Calculated properties

SrCa3Si2 [Pmc2_1] by PET-OMat-S+D3(BJ) (machine-learned potential) → Hill shear modulus 23.52 GPa, Young's modulus (Voigt–Reuss–Hill average) 58.48 GPa, frequency of the highest optical mode at Γ in the computed cell 265.2 cm-1, Poisson's ratio from the Hill-averaged bulk and shear moduli 0.243, longitudinal acoustic velocity (polycrystalline average) 5.130 km/s, S-wave velocity of the polycrystalline material 2.988 km/s
RuPd3Ge4 [Pm] by PBEsol → volume 15.4 Å^3/atom
cubic Zr2C [Fd-3m], (001) surface, 7.0 Å film by r²SCAN → work function φ 3.53 eV
MgNiO3(0001) surface [R-3], 18.0-Å-thick slab by HISS (remark: doubtful: the cell may not be fully relaxed) → electron affinity (EA) 5.96 eV
SrMo8C9 [R3m], widely separated impurity pair by r2SCAN-L (remark: doubtful: it includes the strain energy of another functional's geometry) → defect pairing energy (negative when pairing is favourable) -0.757 eV
Y2Cr2CSi2 [C2/m], neutral Si vacancy, 28-atom cell by PBEsol → density of states within about 0.4 eV of the Fermi energy 0.624 states/eV per atom
TiCoCuAl [F-43m], substitutional Hf on the Ti site, sublattice concentration 1/8 by HSE06 → density of states within about 0.4 eV of the Fermi energy 0.587 states/eV per atom
Ru3PtNi2(100) surface [Pmma], 7.4-Å-thick slab by HSEsol → density of states within about 0.2 eV of the Fermi energy 0.854 states/eV per atom
La2H2Cl3I [P3m1], neutral F interstitial, 32-atom supercell, referenced to the pure elements by r2SCAN+D3(BJ) → ΔE_f -1.40 eV
CaY2O4 [Fd-3m], substitutional Pb on the Y site, sublattice concentration 1/16 by r2SCANh → computed widest DOS gap near the Fermi level E_F 2.735 eV, computed energy of the lowest unoccupied state relative to the highest occupied state 1.042 eV, net spin magnetic moment per cell 1 Bohr magnetons, maximum spin magnetic moment on a single atom 0.212 Bohr magnetons
SnSi3C2Ge2 [Fmm2], neutral Ge-on-Si antisite (site 2 of 2), 32-atom cell, from the pure elements by HSE06 (remark: doubtful: it includes the strain energy of another functional's geometry) → ΔE_f -0.04 eV
In5N2P2Sb [I-4m2], neutral In vacancy (next to 4 P), calculated in a cell of 30 atoms by TM → density of states within about 0.4 eV of the Fermi energy 0.277 states/eV per atom
TiNiSi2, (100) slab, approximately 11 Å thick, indexed in the unit cell of the ordered structure by HSE06 → computed band-gap energy 0.00 eV
AlB2P2As(100) surface [C2], 15.4-Å-thick slab by HSE12s+SOC → computed band-gap energy 1.12 eV
GaAl4As2Sb3 [Cm] by LDA → conduction-band effective mass 0.36 m_0
tavorite LiNiSO4F, neutral O vacancy (site 2 of 4), calculated in a cell of 32 atoms by PBEsol → net spin magnetic moment per cell 0.000 Bohr magnetons, maximum spin magnetic moment on a single atom 1.607 Bohr magnetons
Mg2HgZn2Se5(11-20) surface [R3m], 6.2-Å-thick slab by HSE06 → average nearest-neighbor distance ⟨d_NN⟩ 2.481 Å, film thickness measured between the outermost atomic centers 4.799 Å, shortest interatomic distance 2.388 Å
V3AsN [Cmcm], (110) surface, 11.7 Å film by optB88-vdW (remark: doubtful: the cells may differ in a second way, such as a distortion that only some of them made, so their differences needn't come from the stated change) → density of states within about 0.2 eV of the Fermi energy 0.744 states/eV per atom
kesterite Ag2ZnSnS4, substitutional Pb on the Sn site, sublattice concentration 1/4 by PBEsol → ΔE_sub 1.05 eV
Pd15AuIn4 [P4/mmm], neutral Au antisite on the In site (site 2 of 2), 40-atom supercell, referenced to the pure elements by MACE-MPA-0 (machine-learned potential) → ΔE_f 1.55 eV
Ga3AlAs3Sb [R3m] by HSE06 → computed widest DOS gap near the Fermi level E_F 0.696 eV, computed energy of the lowest unoccupied state relative to the highest occupied state 0.696 eV
Y3ScO6 [R-3], substitutional K on the Sc site (site 1 of 2), sublattice concentration 1/4 by r2SCAN+D3(BJ) → net spin magnetic moment per cell 2 Bohr magnetons, maximum spin magnetic moment on a single atom 0.228 Bohr magnetons
AlBiTaNbO8 [P2] by HSE06 → median photon energy hν for optical transitions 8.157 eV
In2S [R-3m], substitutional Pb on the In site (3-fold site), sublattice concentration 1/16 by LDA → density of states within about 0.4 eV of the Fermi energy 0.348 states/eV per atom
Sc4RhPd2Ga [R-3m] by SOGGA → density of states within about 0.4 eV of the Fermi energy 0.634 states/eV per atom
NbMoSn4 [I4/mcm], Sb substituting for Sn, 1 in 16 by r2SCAN+SOC (remark: doubtful: it includes the strain energy of another functional's geometry) → ΔE_sub -0.20 eV
CaMg6Zn6(10-11) surface [P6/mmm], 12.6-Å-thick slab by HSE06 → computed band-gap energy 0.00 eV
In2Al2BAs5 [R3m] by HSE06 → computed energy of the lowest unoccupied state relative to the highest occupied state 0.018 eV
Zn3AsCl3 [Pm] by r2SCAN-L → computed widest DOS gap near the Fermi level E_F 1.380 eV, computed energy of the lowest unoccupied state relative to the highest occupied state 1.380 eV
α-Co2Si(110) surface, 8.8-Å-thick slab by MACE-MPA-0 (machine-learned potential) → surface energy σ 2.55 J m⁻²
CsNaPb2Br6 [R3], neutral Br antisite on the Pb site (site 1 of 2), calculated in a cell of 40 atoms by r²SCAN → displacement d_max of the most displaced host atom 1.089 Å
V6CrGe [Pm-3] by v2-sregTM → density of states within about 0.4 eV of the Fermi energy 0.940 states/eV per atom